Computed values

w-aluminum nitride, Zn(Al)–V(Al) center, charge -1, spin 3/2, about Cs symmetry, nucleus: N with 2 Al at 1.83 to 1.84 Å and 1 Zn at 1.97 Å, with the most spin by r2SCAN on HSE06 geometries (remark: in a test radical the isotropic part was over 25% off the all-electron value) => ¹⁴N Fermi contact hyperfine constant 17.8 MHz, ¹⁴N anisotropic hyperfine constant b (A∥ = a + 2b) 11.6 MHz
α-gallium nitride, point defect Pd(Ga), charge 0, spin 3/2, about C3v symmetry, nucleus: N with 4 Ga at 1.94 to 1.95 Å, 4.92 Å from the atom with the most spin, mean of 3 alike by HSE06 => ¹⁴N Fermi contact hyperfine constant 0.91 MHz, ¹⁴N anisotropic hyperfine constant b (A∥ = a + 2b) 0.28 MHz, quadrupolar coupling constant CQ for nitrogen-14 0.07 MHz, N↑ − N↓ in the atom's Voronoi cell 0.013 electrons, s-orbital spin population in the atom's PAW sphere 0.001 electrons, l = 1 component of the spin population in the atom's PAW sphere 0.009 electrons
h-boron nitride, Mg(B)–Mg(B) center, at the measured lattice, charge -1, spin 1/2, about C1 symmetry, nucleus: N with 1 B at 1.38 Å and 2 Mg at 1.92 to 2.00 Å, with the most spin by HSE06 (remark: this charge is never the stable one) => ¹⁴N Fermi contact hyperfine constant 30.7 MHz, ¹⁴N anisotropic hyperfine constant b (A∥ = a + 2b) 38.8 MHz, quadrupolar coupling constant CQ for nitrogen-14 4.39 MHz, η 0.35, N↑ − N↓ in the atom's Voronoi cell 0.792 electrons, s-orbital spin population in the atom's PAW sphere 0.021 electrons